Calculated properties

r²SCAN gives a calcite-type GaBO3(01-18) slab a surface energy per unit area of 1.1 J m-2.
r²SCAN+rVV10 gives a ThPt3Hg(001) slab (No. 139) a surface energy per unit area of 1.4 J m-2.